First-principles data

[HSE] monoclinic ZrO2 [P21/c], Sc-Nb pair (Sc_{Zr}–Nb_{Zr}), charge +1, spin 1/2, about C1 symmetry, nucleus: Nb with 7 O at 1.87 to 2.32 Å, part of the defect, 4.27 Å from the atom with the most spin (remark: a lower, rearranged state exists): atomic spin population (Voronoi partitioning) = 0.000 electrons
[PBEsol on HSE06 geometries] monoclinic Ga2O3, vacancy-Hf pair (V_{Ga}–Hf_{Ga}), charge 0, spin 1, on the Ga site with 4 O at a mean 1.84 Å and the Ga site with 4 O at a mean 1.84 Å, about C2h symmetry, nucleus: Hf with 6 O at 2.06 Å, part of the defect, 3.68 Å from the atom with the most spin: atomic spin population (Voronoi partitioning) = -0.001 electrons
[DD-PBE0 on HSE06 geometries] monoclinic HfO2 [P21/c], W-S pair (W_{Hf}–S_{O}), charge +1, spin 1/2, on the O site with 4 Hf at a mean 2.20 Å, about C1 symmetry, nucleus: Hf with 6 O at 2.00 to 2.36 Å and 1 S at 2.48 Å, 3.77 Å from the atom with the most spin: atomic spin population (Voronoi partitioning) = 0.009 electrons
[r2SCAN on HSE06 geometries] ZrSiO4 [I41/amd], H-La pair (H_{i}–La_{Zr}), charge -1, spin 1/2, about C1 symmetry, nucleus: La with 8 O at 2.31 to 2.57 Å, part of the defect, 3.74 Å from the atom with the most spin (remark: this charge is never the stable one): atomic spin population (Voronoi partitioning) = 0.004 electrons
[r2SCAN on HSE06 geometries] β-Si3N4 [P63/m], Ti-P pair (Ti_{Si}–P_{Si}), charge -2, spin 1/2, about C1 symmetry, nucleus: Si with 4 N at 1.67 to 1.75 Å, 3.1 Å from the atom with the most spin: atomic spin population (Voronoi partitioning) = 0.004 electrons
[PBEsol on HSE06 geometries] 4H-SiC, Ti-O pair (Ti_{Si}–O_{C}), 4H polytype, charge -1, spin 1/2, on the hexagonal site of C and the quasi-cubic site of Si, about Cs symmetry, nucleus: Si with 4 C at 1.84 to 1.89 Å, 3.32 Å from the atom with the most spin, mean of 2 alike: atomic spin population (Voronoi partitioning) = 0.009 electrons
[r2SCAN on HSE06 geometries] zinc-blende InP [F-43m], O on P's site next to S on P's site, charge +1, spin 1/2, about Cs symmetry, nucleus: In with 4 P at 2.55 to 2.58 Å, 7.05 Å from the atom with the most spin, mean of 2 alike (remark: this charge is never the stable one): atomic spin population (Voronoi partitioning) = 0.007 electrons
[DD-PBE0 on HSE06 geometries] Si-I, Sn-Pt pair (Sn_{Si}–Pt_{Si}), charge +1, spin 1/2, about Cs symmetry, nucleus: Si with 4 Si at 2.35 to 2.36 Å, 3.77 Å from the atom with the most spin: atomic spin population (Voronoi partitioning) = 0.019 electrons
[DD-PBE0 on HSE06 geometries] α-quartz SiO2 [P3221], B on Si's site next to Hf on Si's site, charge 0, spin 1/2, about C1 symmetry, nucleus: Si with 4 O at 1.61 to 1.63 Å, 3.89 Å from the atom with the most spin: atomic spin population (Voronoi partitioning) = -0.001 electrons
[DD-PBE0 on HSE06 geometries] zinc-blende GaAs, Te-O pair (Te_{As}–O_{As}), charge +1, spin 1/2, about C1 symmetry, nucleus: Ga with 4 As at 2.45 Å, 4.05 Å from the atom with the most spin, the lower in isotropic coupling's size of 2 such (remark: this charge is never the stable one): atomic spin population (Voronoi partitioning) = 0.023 electrons
[PBEsol on HSE06 geometries] α-Al2O3, Al-site Ag (Ag_{Al}), charge +1, spin 1/2, about C1 symmetry, nucleus: Ag with 6 O at 1.96 to 2.12 Å, part of the defect and with the most spin: atomic spin population (Voronoi partitioning) = 0.324 electrons
[PBEsol on HSE06 geometries] wurtzite GaN [P63mc], Fe on Ga's site next to S on N's site, charge 0, spin 2, about Cs symmetry, nucleus: Fe with 3 N at 1.97 to 2.05 Å and 1 S at 2.29 Å, part of the defect and with the most spin: atomic spin population (Voronoi partitioning) = 3.321 electrons
[DD-PBE0 on HSE06 geometries] hexagonal La2O3, La-site Fe (Fe_{La}), charge +2, spin 7/2, about Cs symmetry, nucleus: La with 8 O at 2.35 to 2.85 Å, 4.2 Å from the atom with the most spin: atomic spin population (Voronoi partitioning) = -0.010 electrons
[HSE] rutile SnO2 [P42/mnm], Sn-site Co (Co_{Sn}), charge -1, spin 2, about D2h symmetry, nucleus: Sn with 6 O at 2.06 to 2.07 Å, 5.86 Å from the atom with the most spin, mean of 4 alike: atomic spin population (Voronoi partitioning) = 0.000 electrons
[DD-PBE0 on HSE06 geometries] HfSiO4 [I41/amd], Ti-N pair (Ti_{Hf}–N_{O}), charge 0, spin 1/2, about Cs symmetry, nucleus: Hf with 7 O at 2.10 to 2.28 Å and 1 N at 2.31 Å, 2.31 Å from the atom with the most spin: atomic spin population (Voronoi partitioning) = -0.009 electrons
[DD-PBE0 on HSE06 geometries] HfZrO4 [Pc], Mg on Hf's site next to Si on Hf's site, polar orthorhombic phase, Hf and Zr in alternate (001) planes, charge -1, spin 1/2, about C1 symmetry, nucleus: Si with 4 O at 1.60 to 1.69 Å and 1 Zr at 2.94 Å, part of the defect, 3.24 Å from the atom with the most spin (remark: this charge is never the stable one): atomic spin population (Voronoi partitioning) = -0.001 electrons
[HSE] rutile TiO2, Ti-site vanadium, charge 0, spin 1/2, about C2v symmetry, nucleus: Ti with 6 O at 1.90 to 2.01 Å, 2.92 Å from the atom with the most spin, mean of 2 alike (remark: its structure isn't quite that of the measured centre): atomic spin population (Voronoi partitioning) = 0.005 electrons, PAW-sphere s spin population of the atom = 0.001 electrons, d-orbital spin population in the atom's PAW sphere = 0.004 electrons
[PBEsol on HSE06 geometries] zinc-blende Si0.5Ge0.5, Si-site S (S_{Si}), an ordered alloy, charge +1, spin 1/2, about Td symmetry, nucleus: Ge with 4 Si at 2.39 to 2.40 Å, 3.93 Å from the atom with the most spin, mean of 12 alike: atomic spin population (Voronoi partitioning) = 0.002 electrons
[DD-PBE0 on HSE06 geometries] Ge-I, H-vacancy pair (H_{i}–V_{Ge}), at the measured lattice, charge -2, spin 1/2, about Cs symmetry, nucleus: Ge with 4 Ge at 2.46 to 2.54 Å, 2.54 Å from the atom with the most spin, mean of 2 alike (remark: probably depends on the cell's size; sensitive to the k-mesh): atomic spin population (Voronoi partitioning) = 0.058 electrons
[HSE] B4 ZnO, S-Cu pair (S_{O}–Cu_{Zn}), charge 0, spin 1/2, about Cs symmetry, nucleus: Cu with 3 O at 1.91 to 2.12 Å and 1 S at 2.22 Å, part of the defect and with the most spin: atomic spin population (Voronoi partitioning) = 0.705 electrons, PAW-sphere s spin population of the atom = 0.006 electrons, atomic p spin population ρ_p (PAW sphere) = 0.008 electrons, d-orbital spin population in the atom's PAW sphere = 0.683 electrons
[PBEsol on HSE06 geometries] wurtzite AlN, vacancy-Ge pair (V_{N}–Ge_{Al}), charge -1, spin 1/2, about Cs symmetry, nucleus: Al with 4 N at 1.89 to 1.90 Å, 3.27 Å from the atom with the most spin, mean of 2 alike (remark: this charge is never the stable one): atomic spin population (Voronoi partitioning) = 0.007 electrons
[DD-PBE0 on HSE06 geometries] zinc-blende GaP [F-43m], W on Ga's site, charge +1, spin 1, about Td symmetry, nucleus: P with 4 Ga at 2.35 to 2.37 Å, 4.54 Å from the atom with the most spin, mean of 12 alike: atomic spin population (Voronoi partitioning) = 0.005 electrons
[HSE] rutile GeO2, Ge-site Ni (Ni_{Ge}), charge -1, spin 1/2, about D2h symmetry, nucleus: Ni with 6 O at 1.88 to 2.00 Å, part of the defect and with the most spin: atomic spin population (Voronoi partitioning) = 0.902 electrons, PAW-sphere s spin population of the atom = 0.005 electrons, atomic p spin population ρ_p (PAW sphere) = 0.001 electrons, d-orbital spin population in the atom's PAW sphere = 0.889 electrons
[r2SCAN on HSE06 geometries] C [Fd-3m], Ru on C's site, charge +1, spin 1/2, about D2d symmetry, nucleus: Ru with 12 C at 1.82 to 2.58 Å, part of the defect and with the most spin (remark: not a gapped ground state in this method): atomic spin population (Voronoi partitioning) = 0.436 electrons